Calculated properties

r2SCAN ΔSCF gives a Zn atom (with a share of the trapped electrons; neighbours O at 1.97, 2.09 and 2.10 Å; nearest metal Zn at 2.43 Å; 1.48 Å from the defect) at an O vacancy with one H 2.6 Å away (charge -1; as H on metal; the missing O was bonded to 4 Zn; the metals nearest to the vacant site are Zn at 1.5 Å, Zn at 1.6 Å, Zn at 1.8 Å, Zn at 2.1 Å and Zn at 3.5 Å) in amorphous Ga-Zn-O with Ga:Zn = 1:2 (remark: not checked against measurements; a learned potential made the glass; metals trap two of the electrons, and in HSE06 such forms are almost never as stable as charge +1; without the cell's charged background, about 0.2 eV higher per unit of positive charge) a Zn 2p BE shift vs. mean Zn BE of the defect-free film of 0.05 eV.
LDA predicts that polar orthorhombic (Pca21) ZrO2 with Sn on 6.25% of the cation sites ((001) film at -2% biaxial strain, one quasi-random Zr30Sn2O64 cell, uniform polarization reversal through the tetragonal structure) (remark: not checked against measurements) has a barrier height for polarization switching of 37.8 meV per formula unit, a ΔE(reversed − initial), same dopant site occupancy of 0.8 meV per formula unit and a P_sp (half the switching charge along c) of 60.9 μC cm⁻².
r²SCAN predicts that C in bcc Ta at the Σ = 3 symmetric tilt boundary, GB plane (112), rotation axis [11̄0] (most stable interstitial segregation site, A = 0.80 nm² per solute atom) (remark: this method missed its lab check) has a solute segregation energy, referenced to an interstitial site in bulk Ta (negative values favour segregation) of -0.49 eV.
rev-vdW-DF2 predicts that the band of the Si-O stretch of O bonded to Si and Ta (mixed with the Ta-O stretch of O bonded to Si and Ta; one mode per cell) at the reacting site after the step Ta-O-H* + HfCl4 → Ta-O-HfCl3* + HCl (earlier: TaCl5 binds at O-H and loses Cl as HCl, then H2O replaces the grafted group's Cl with OH, releasing HCl (four times)) on α-cristobalite SiO2(101) with 4.9 single silanols per nm² (1.6 nm² cell) (remark: not checked against measurements; the product may have lower forms) has an infrared band strength per cell for out-of-plane polarisation of 220 km/mol.
optB86b-vdW on r2SCAN geometries gives Co substituting for Al in Al₃Ru₂ (I4/mmm) (most favorable crystallographically distinct site, rich conditions limited only by the pure elements or spontaneous vacancies, no other intermetallics or compounds included) (remark: not checked against measurements) a heat of solution of bulk cobalt at the Ru-rich limit of 0.78 eV and a heat of solution of bulk cobalt at the Al-rich limit of 1.90 eV.
RPBE//rev-vdW-DF2 predicts that the reaction Sc(acac)3* → Sc(acac)2* + acac* on Al/Sc-terminated Al3Sc(111) precovered with 15.3 Al per nm² (2.03 nm² cell, acac: acetylacetonate) (remark: the surface itself rearranges; an adsorbed state may be short-lived; the barrier may be far too high, as the path may not begin at the reactant's lowest pose; DFT didn't follow the whole path; the reactant is unbound in this method, so this means little) has an E_TS − E_IS, with the adsorbed reactant as initial state of 0.88 eV.
optB88-vdW//rev-vdW-DF2 predicts that HI on Mo(110) with 5.3 preadsorbed I atoms per nm² (surface cell area 1.12 nm²) (remark: the same calculation in rev-vdW-DF2 missed its lab check on clean surfaces; an adsorbed state may be short-lived) has a change in E_ads with respect to the pristine surface (positive = less strongly bound) of 0.36 eV.
r2SCAN+rVV10 gives orthorhombic antipolar HfO₂ (space group No. 61, Pbca) containing neodymium on 6.25% of its cation sites and charge-balancing oxygen vacancies on 1.56% of its O sites (Hf₃₀Nd₂O₆₃ SQS supercell, one configuration, matched to the polar phase's (001) plane at -2% biaxial strain, own lowest-energy orientation) (remark: not checked against measurements) a min(a_pc, b_pc, c_pc) of 4.940 Å, an intermediate pseudocubic lattice parameter of 5.153 Å and a longest cell edge in the pseudocubic setting of 5.255 Å.
transition-state theory on RPBE with r2SCAN+rVV10's prefactor predicts that a single Ta atom adsorbed on the Cu(100) surface at a biaxial tensile strain of 3% (remark: not checked against measurements; the adatom is metastable, as it's lower once it enters or rearranges the surface; functionals disagree on its spin; the prefactor is assumed, and may be tenfold off; only a scale, as the barrier is under 3 kT) has a site-exchange rate per path with a top-layer atom, 400 °C of 2.1e+11 s⁻¹.
r²SCAN gives a Zn atom (bonded to 4 O; 2.62 Å from the defect) at interstitial H (charge +1; as a hydroxyl; nearest metals Zn at 2.5 Å, Zn at 2.6 Å, Zn at 2.6 Å, In at 2.6 Å and In at 2.8 Å) in amorphous In-Zn oxide (In:Zn = 1:1) (remark: such values missed their lab check; a learned potential made the glass) a ⁶⁷Zn C_Q of 24.9 MHz and an electric field gradient asymmetry parameter of 0.41.
HSE06 (relaxed in HSE06) + transition-state theory with r2SCAN prefactors gives H at an interstitial site in amorphous In-W-Zn oxide (In:W:Zn = 3:1:2 at. ratio) (structure 3, 155 atoms per cell) (remark: a learned potential made the glass; the activation energy is too high, to judge by measurements on In-Ga-Zn oxides) a defect diffusivity at 100 °C in charge state +1, as log10(D in cm²/s) of -18.1, a defect diffusivity at 200 °C in charge state +1, as log10(D in cm²/s) of -14.6, a defect diffusivity at 300 °C in charge state +1, as log10(D in cm²/s) of -12.3 and a defect diffusivity at 400 °C in charge state +1, as log10(D in cm²/s) of -10.7.
RPBE gives interstitial N next to a vacancy of Ti in Al2Ti (Cmmm) (with the a axis shorter than b) (remark: not checked against measurements) an E_f − E_f,min for N sites, Al-rich limit bounded by zero native defect formation energy of 0.15 eV, an E_f − E_f,min for N sites, Ti-rich limit bounded by zero native defect formation energy of 1.55 eV and a formation energy above that of the most favorable N site, for chemical potentials at the middle of their allowed range of 0.85 eV.
RPBE gives iron cluster (n = 3) on a bare TaC(100) substrate (most stable structure located, not reacted with the substrate) (remark: the same calculation in r2SCAN+rVV10 missed its lab check) a per-atom dissociation energy of the supported cluster into isolated adatoms of 0.59 eV, an energy required to detach a single atom from the cluster onto the bare surface as an isolated adatom of 0.85 eV, a formation energy per atom with respect to bulk metal of 1.07 eV and an average binding energy per atom of the supported cluster, free-atom reference (positive = bound) of 3.20 eV.
G0W0@ωB97X-D3(BJ)//ωB97X-D3(BJ) gives gaseous BCl3(SMe2) (name: trichloro(dimethyl sulfide)boron) an E_B of occupied level 1 (numbered from the HOMO, degenerate levels grouped) of 10.6 eV, an E_B of occupied level 2 (numbered from the HOMO, degenerate levels grouped) of 11.0 eV, an E_B of occupied level 3 (numbered from the HOMO, degenerate levels grouped) of 11.6 eV, an E_B of occupied level 4 (numbered from the HOMO, degenerate levels grouped) of 12.1 eV, an E_B of occupied level 5 (numbered from the HOMO, degenerate levels grouped) of 13.8 eV and an E_B of occupied level 6 (numbered from the HOMO, degenerate levels grouped) of 14.4 eV.
optB88-vdW on rev-vdW-DF2 geometries predicts that an ordered monolayer of the carboxylic acid C19H38O2 (R-COOH → RCOO* + ½ H2, R = octadecyl) on bare θ-TaN(0001), ending in Ta (remark: not checked against measurements; the uncoated surface has a lower, rebuilt form; a small difference, which magnifies errors; at one density or more, a carboxylate has bent over, and binds through its carbon too) has a reaction energy ΔE_r per molecule inserted into the monolayer (from 4.48 to 5.38 molecules/nm², negative if downhill) of -3.5 eV.
DD-PBE0 on HSE06 geometries predicts that a complex of N substituting for O and Ti substituting for Hf in monoclinic HfO₂ (charge 0, spin 1/2, on the O site with 3 Hf at a mean 2.08 Å, about C1 symmetry, nucleus: Ti with 6 O at 1.87 to 2.29 Å and 1 N at 1.95 Å, part of the defect, 1.95 Å from the atom with the most spin) (remark: transition-metal guests' couplings missed their lab check; this charge is never the stable one) has a ⁴⁷Ti isotropic hyperfine coupling constant of 4.29 MHz and a dipolar hyperfine constant T for ⁴⁷Ti (A∥ = a_iso + 2T) of -0.39 MHz.
r²SCAN predicts that a Ga atom (bonded to 4 O; 3.65 Å from the defect) at interstitial H (charge -1; as a hydroxyl; nearest metals Ga at 2.5 Å, In at 2.7 Å, In at 2.9 Å, In at 2.9 Å and In at 3.0 Å) in amorphous phase of In-Ga-Zn-O with 3:2:1 cation stoichiometry (remark: such values missed their lab check; a learned potential made the glass; it may ionize in a larger cell; metals trap two of the electrons, and in HSE06 such forms are almost never as stable as charge +1; includes a lasting rearrangement of the glass) has a quadrupole interaction constant C_Q of the ⁷¹Ga nucleus of -13.7 MHz and an electric field gradient asymmetry parameter of 0.74.
GGA-PBEsol predicts that a single Mo adatom at an A step (with a square microfacet) of Pd(111) (remark: the same calculation in r2SCAN+rVV10 missed its lab check on metal adatoms; functionals disagree on its spin; one such structure, met by chance) has an atomic adsorption energy with respect to the isolated atom, once incorporated into or reconstructing the surface of -7.232 eV.
transition-state theory with Eckart tunneling on CCSD(T)//ωB97X-D3(BJ) predicts that the ligand-exchange pathway from GaH₂(CH₃) + AlH₃ to GaH₃ + AlH₂(CH₃) in the gas phase (remark: not checked against measurements; overstated, as the saddle lies below the reactants; the pair may be trapped as a complex; its basis overbinds saddles with such heavy atoms, so the barrier is probably too low) has a base-10 logarithm of the limiting high-pressure rate constant k_∞ in cm³ molecule⁻¹ s⁻¹ at 100 °C of -9.4, a base-10 logarithm of the limiting high-pressure rate constant k_∞ in cm³ molecule⁻¹ s⁻¹ at 200 °C of -9.6, a base-10 logarithm of the limiting high-pressure rate constant k_∞ in cm³ molecule⁻¹ s⁻¹ at 300 °C of -10.0 and a base-10 logarithm of the limiting high-pressure rate constant k_∞ in cm³ molecule⁻¹ s⁻¹ at 400 °C of -10.4.
HSE gives near-interfacial O_i defect in an a-Al₂O₃/a-InGaZnO₄ stack (distance to interface 1 = 4.4 Å, in a-InGaZnO₄, CN(O) = 2 at q = +2, CN(Ga) = 2 and CN(Zn) = 1 at q = -2, E_F - E_VBM(a-InGaZnO₄) = 0, μ referenced to O₂ molecules) (remark: one site in one model; includes a wider rearrangement of the stack; the defect moves or rebonds away from this site; not converged with the cell's size; not checked against measurements) a defect formation energy in charge state -2 of 4.11 eV.
optB88-vdW//rev-vdW-DF2 gives the reaction TiCpCl3(g) + 7 SiH3Cl(g) → TiSi2(s) + 5 SiCl2(g) + 5/2 C2H2(g) + 21/2 H2(g) (remark: this method missed its lab check, putting depositions too far uphill) a reaction energy from total electronic energies of 12.73 eV, a Gibbs free energy of reaction at 200 °C and 1 bar partial pressure of each gas of 5.66 eV, a Gibbs free energy of reaction at 300 °C and 1 bar partial pressure of each gas of 4.36 eV and a Gibbs free energy of reaction at 400 °C and 1 bar partial pressure of each gas of 3.05 eV.
ωB97M-V/SMD//B3LYP-D4 with 12 explicit outer waters gives the neutral complex [Hg(C₂H₃O₂)(OH)(H₂O)₂] in water (seesaw, singlet, ligand bound by 1 carboxyl O; ligand, in any protonation state: acetate) an intrinsic atomic orbital charge summed over the explicit outer waters of -0.04 e.
r²SCAN gives an O atom (bonded to 1 Ga and 2 Zn; 3.99 Å from the defect) at an O vacancy (charge 0; the missing O was bonded to 1 In, 1 Ga and 1 Zn; nearest metals Ga at 1.6 Å, Zn at 1.8 Å, In at 2.5 Å, Zn at 3.2 Å and Ga at 3.3 Å) in amorphous In-Ga-Zn oxide (In:Ga:Zn = 1:2:1) (remark: such values missed their lab check; a learned potential made the glass) a ¹⁷O C_Q of 5.23 MHz and an electric field gradient asymmetry parameter of 0.15.
r2SCAN ΔSCF on r2SCAN+rVV10 geometries gives a Zr atom (in C4H13N2OZr; bonded to 2 N and O, and to 3 O of the surface) of the adsorbed product of the step O-Zr(NMe2)3* + H2O → O-Zr(NMe2)2(OH)* + HNMe2 (earlier: Zr(NMe2)4 binds at O-H and loses NMe2 as HNMe2) on hydroxylated hexagonal La₂O₃(0001) (10.0 OH/nm²) (coverage 0.83 × 10¹⁴ cm⁻²) (remark: not checked against measurements; one of several forms of this termination; the surface is metastable, as it has a lower form; the product may have lower forms; less sure for a transition metal in a compound) an initial-state part of the Zr 3d5/2 shift (relative to Zr bonded to 4 N in gaseous Zr(NMe2)4) of -0.44 eV.